Simulation summary

r²SCAN-D4//ωB97X-D3(BJ) run on gas-phase dissociative ionization e⁻ + GeH(NMe2) → GeH + NMe2⁺ + 2 e⁻ (remark: not checked against measurements; a ground state's spin is unsure; the ion is taken intact, though it has a lower isomer) finished: thermochemical threshold at 0 K = 11.80 eV
B2GP-PLYP-D3(BJ)//ωB97X-D3(BJ) run on the gas-phase dissociative ionization e⁻ + Zr(MeCp)Me → ZrMe⁺ + MeCp + 2 e⁻ (remark: not checked against measurements) finished: thermochemical threshold at 0 K = 10.79 eV
CCSD(T)//ωB97X-D3(BJ) run on the gas-phase dissociative ionization e⁻ + IMe → C5H7N2 (SMILES [CH2]n1[c-][n+](C)cc1) + H⁺ + 2 e⁻, parent molecule: 1,3-dimethylimidazol-2-ylidene finished: thermochemical threshold at 0 K = 17.66 eV
ωB97M-V//ωB97X-D3(BJ) run on the gas-phase dissociative ionization e⁻ + Al2Cl6 → AlCl3⁺ + AlCl3 + 2 e⁻ (remark: not checked against measurements) finished: thermochemical threshold at 0 K = 12.73 eV
PBE0-D3(BJ)//ωB97X-D3(BJ) run on dissociative electron capture by gaseous IrH2Cl2 to give IrH2Cl⁻ and atomic chlorine (remark: not checked against measurements) finished: thermochemical threshold at 0 K = 1.06 eV
CCSD(T)//ωB97X-D3(BJ) run on the gas-phase ion-pair formation e⁻ + LaEtCl2 → LaEtCl⁺ + Cl⁻ + e⁻ (remark: not checked against measurements) finished: thermochemical threshold at 0 K = 7.08 eV
r²SCAN-D4//ωB97X-D3(BJ) run on gas-phase dissociative electron attachment e⁻ + TiCl2(NEtMe) → TiCl2 + NEtMe⁻ (remark: not checked against measurements) finished: thermochemical threshold at 0 K = 2.96 eV
B2GP-PLYP-D3(BJ)//ωB97X-D3(BJ) run on gas-phase ion-pair formation e⁻ + B(CH2Ph)Cl2 → BCl2⁻ + CH2Ph⁺ + e⁻ (remark: not checked against measurements) finished: thermochemical threshold at 0 K = 9.82 eV
B2GP-PLYP-D3(BJ)//ωB97X-D3(BJ) run on gas-phase electron-impact dissociative ionization e + VCl3I → VCl2I⁺ + Cl + 2e (remark: not checked against measurements) finished: thermochemical threshold at 0 K = 11.90 eV
B2GP-PLYP-D3(BJ)//ωB97X-D3(BJ) run on gas-phase dissociative ionization e⁻ + RuCp(allyl)(CO) → Ru(allyl)(CO) + Cp⁺ + 2 e⁻ (remark: not checked against measurements) finished: thermochemical threshold at 0 K = 12.87 eV
ωB97M-V//ωB97X-D3(BJ) run on reaction Cr(CO)2(g) + e⁻ → Cr(CO)(g) + CO⁺(g) + 2e⁻ (remark: not checked against measurements; spin-contaminated) finished: thermochemical threshold at 0 K = 14.66 eV
r²SCAN-D4//ωB97X-D3(BJ) run on the gas-phase dissociative electron attachment e⁻ + MnO2Cl → MnO2 + Cl⁻ (remark: not checked against measurements; a ground state's spin is unsure) finished: thermochemical threshold at 0 K = -0.03 eV
CCSD(T)//ωB97X-D3(BJ) run on the gas-phase dissociative electron attachment e⁻ + AlH(iBu) → AlH + iBu⁻ (remark: not checked against measurements) finished: thermochemical threshold at 0 K = 1.66 eV
r²SCAN-D4//ωB97X-D3(BJ) run on dissociative ionization of gaseous Mo(N2) by electron impact yielding Mo⁺ + N2 + 2 e⁻ (remark: not checked against measurements) finished: thermochemical threshold at 0 K = 7.49 eV
ωB97M-V//ωB97X-D3(BJ) run on gas-phase ion-pair formation e⁻ + SiF3(OEt) → SiF2(OEt)⁺ + F⁻ + e⁻ (remark: not checked against measurements) finished: thermochemical threshold at 0 K = 11.31 eV
CCSD(T)//ωB97X-D3(BJ) run on the gas-phase dissociative ionization e⁻ + SiHClBr → SiHBr⁺ + Cl + 2 e⁻ (remark: not checked against measurements) finished: thermochemical threshold at 0 K = 12.30 eV